Calculated properties

Task: estimate the PET-OMat-S (machine-learned potential) result for YInCu2Te4 (space group P2/m).
Answer: formation enthalpy -0.5 eV atom⁻¹

Task: estimate the DFT-r2SCAN result for PdAl (space group Cmcm).
Answer: mean atomic volume 15 Å³/atom

Q: What does DFT (LDA) give for Co2C (space group Pbcn) (on the lattice of Co2N)?
A: The DOS near EF (about ±0.4 eV) is 1.071 states/eV per atom.

Q: What does HSE12s give for ScAuHg (space group P4/mmm)?
A: The calculated band-gap energy is 0.0 eV.

Task: estimate the DFT-r2SCAN result for Cr4Mn3Ru (space group Pmmm).
Answer: mean atomic volume 11 Å³/atom

Q: What does DFT-r2SCAN give for ZnPb2Sn2Te5 (space group R3m) (remark: doubtful: this method may have relaxed the cell to another structure than the given one)?
A: The mean atomic volume is 33 Å³/atom.

Q: What does TPSS give for Sr2Ti2As2OF2 (space group I4/mmm) (remark: doubtful: it includes the strain energy of another functional's geometry)?
A: The formation enthalpy is -2.4 eV atom⁻¹.

Task: estimate the DFT (LDA) result for Fe3Pt4Al (space group Pmmm).
Answer: formation enthalpy -0.4 eV atom⁻¹